| Formula | Symmetry | Theory | Energy of mixing from InGaO3 and InAlO3 in the Cm structure [meV/atom] |
|---|---|---|---|
| GaAlIn₂O₆ | Cm, #8 | LDA | -8.215 |